Simulation summary

AlN (space group P63mc), ordered alloy with Sc on 1 of 6 Al sites, wurtzite structure, neutral Al5ScN6 cell of symmetry P31m, in tension along [0001], other stresses relaxed by r²SCAN (remark: not checked against measurements; earlier instabilities weren't tested) => ideal strength in tension (first peak of the true stress vs. strain curve) 36.7 GPa, engineering tensile strain at peak stress 16 %, ideal tensile strength change (σ_alloy − σ_host)/σ_host -14.0 %
GaAs (space group F-43m), in tension along [211], other stresses relaxed by GGA-PBEsol (remark: the same calculation in r2SCAN missed its lab check) => ideal strength in tension (first peak of the true stress vs. strain curve) 13.0 GPa